Computed values

At the r2SCAN on r2SCAN+rVV10 geometries level, an O atom (in CH4GaO; bonded to H and Ga, and to Ga of the surface; accepting an H bond from O) of the adsorbed product of the step O-GaMe2* + H2O → O-GaMe(OH)* + CH4 (earlier: GaMe3 binds at O-H and loses Me as CH4) on hydroxylated β-Ga2O3(010), with 5.8 terminal OH and 5.8 bridging OH per nm² (coverage 0.73 per nm²) (remark: the product may have lower forms) shows a ground-state Bader charge of O of -1.29 e, an O Bader charge (core-hole state, incl. hole charge) of -0.80 e and a Bader electrons gained by the adsorbate upon core-hole creation (overestimates the charge transfer) of 0.25. At the r2SCAN on r2SCAN+rVV10 geometries level, a surface O atom (bonded to Si, and to Sb of the adsorbate; 0.3 Å below the adsorbate-free surface's top heavy atom) beside the adsorbed product of the step O-Sb(OEt)2* + H2O → O-Sb(OH)(OEt)* + EtOH (earlier: Sb(OEt)3 binds at O-H and loses OEt as EtOH) on α-cristobalite SiO₂(101) slab with single (Q3) silanols at a coverage of 4.9 nm⁻² (coverage 0.61 per nm²) (remark: the product may have lower forms; less sure, as electrons probably drifted into a level that the hole pulls down) shows an O Bader charge (core-hole state, incl. hole charge) of -0.85 e.